Crystal	Symmetry	Functional	Volume [Å³/atom]
Cd2ZnBe3Se3Te3	P31m	PBEsol	23.9
GaScMg	Pnma	r2SCAN	20.0